DFT results

LDA predicts that a Sn-on-Bi substitution (SnBi) (site 1 of 4) in bismuth bromide (BiBr) (space group P-1) (1/16 substitution) (remark: doubtful: it includes the strain energy of another functional's geometry) has a ΔE_sub of 0.29 eV.
r2SCAN+D3(BJ)-ATM predicts that Ge substituting for Ga in In3GaAs4 (space group Amm2) (1 in 4) (remark: doubtful) has a ΔE_sub of 1.33 eV.
PBEsol gives Zr substituting for Ta (next to 2 Ir and 6 W) in Ta4W3Ir (space group Pmmm) (1 in 16) a ΔE_sub of 0.32 eV.
vdW-DF-cx gives Fe substituting for Cr in La2Cr2C3 (space group C2/m) (1 in 8) (remark: doubtful: it includes the strain energy of another functional's geometry) a ΔE_sub of 0.01 eV.
GAM gives Bi substituting for Ti in Ti3InN (space group R-3m) (1 in 21) (remark: doubtful: it includes the strain energy of another functional's geometry) a ΔE_sub of 3.41 eV.
GAM predicts that a Pt-on-Ir substitution (PtIr) in intermetallic IrSn (space group P-3m1) (1/18 substitution) (remark: doubtful: it includes the strain energy of another functional's geometry) has a ΔE_sub of -0.84 eV.
AM05 predicts that Ta substituting for Ga in wurtzite GaAs (space group P63mc) (1 in 24) (remark: doubtful: it includes the strain energy of another functional's geometry) has a ΔE_sub of 2.68 eV.
r2SCAN+D3(BJ)-ATM predicts that an As-on-P substitution (AsP) in Cu3PSe4 (space group I-42m) (1/4 substitution) has a ΔE_sub of 0.17 eV.